r²SCAN+rVV10 predicts that an inhibitor layer of tris(dimethylamino)(methyl)silane (bound by SiMe(NMe2)3 → SiC7H20N3* + ½ H2) on clean (100)-oriented TiN surface (surface cell area 1.78 nm², 0.6 molecules nm⁻²) (remark: its electronic state is in doubt; this layer may not form) has a work function of 2.42 eV.